Calculated properties

compound, case, theory, remark, result
a-SiO2 with 4.1 surface OH sites per nm², "band of the torsion of OH bonded to Si (the lower in wavenumber of 2 such; one mode per cell) at the reacting site after the step O-H* + SiMe3(OEt) → O-SiMe2(OEt)* + CH4, computational cell 1.5 nm² in area", rev-vdW-DF2, "not checked against measurements; one small patch, and a learned potential made the glass; the product may have lower forms", IR intensity per cell from the dynamic dipole normal to the surface 21 km/mol
hydroxylated m-HfO2(-111) with 2.3 terminal and 2.3 bridging OH groups per nm², "band of the umbrella of CH3 bonded to C (one mode per cell) at the reacting site after the step O-H* + Si(nPr)Cl3 → O-Si(nPr)Cl2* + HCl, computational cell 1.3 nm² in area", GGA-PBEsol, "not checked against measurements; the product may have lower forms; rough, from few k-points", sum of the two in-plane components of the infrared intensity per cell 0.7 km/mol
otherwise H-saturated Si(110) surface, "band of the antisymmetric Si-H stretch of SiH3 bonded to Si (one mode per cell) at the reacting site after the step SiH3Cl(g) → SiH3* + Cl* (at two bonded surface atoms (bare Si and bare Si)), computational cell 1.3 nm² in area", r2SCAN+rVV10, not checked against measurements; the product may have lower forms, IR intensity per cell from the dynamic dipole normal to the surface 6.0 km/mol
clean α-Al2O3(0001) surface, "band of the symmetric Si-C stretch of CH3 bonded to Si (mixed with the Al-O stretch of O bonded to three Al and Si; one mode per cell) at the reacting site after the step SiMe3(NMe2) → SiMe3* + NMe2*, computational cell 1.4 nm² in area", rev-vdW-DF2, "not checked against measurements; other bonds also changed, which the equation doesn't show; the product may have lower forms", IR intensity per cell from the dynamic dipole normal to the surface 2.7 km/mol
bare Mo(110), "band of the symmetric Mo-C stretch of CH2 bonded to C and three Mo (mixed with the skeletal bend at Mo bonded to C and 10 Mo; one mode per cell) at the reacting site after the step Et* → CH2=CH2* + H* (earlier: Et is adsorbed alone), 1.1 nm² cell", GGA-PBEsol, not checked against measurements; the product may have lower forms, IR intensity per cell from the dynamic dipole normal to the surface 0.0 km/mol
"OH/NH-terminated β-Si3N4(0001) (6.0 OH nm⁻², 6.0 NH nm⁻²)", "band of the bend of NH bonded to two Si (mixed with the torsion of OH bonded to Si; the lower in wavenumber of 2 such; one mode per cell) at the reacting site before the step O-H* + Hf(NMe2)4 → O-Hf(NMe2)3* + HNMe2, computational cell 1.5 nm² in area", r2SCAN+rVV10, not checked against measurements, IR intensity per cell from the dynamic dipole normal to the surface 4.4 km/mol
a-InGaZnO4 with 6.9 surface OH sites per nm², "band of the O-H stretch of OH bonded to Ga and In (one mode per cell) at the reacting site before the step O-H* + Si2Cl6 → O-Si(SiCl3)Cl2* + HCl (SiCl3 = trichlorosilyl), computational cell 1.2 nm² in area", GGA-PBEsol, "not checked against measurements; one small patch, and a learned potential made the glass; rough, from few k-points", sum of the two in-plane components of the infrared intensity per cell 37 km/mol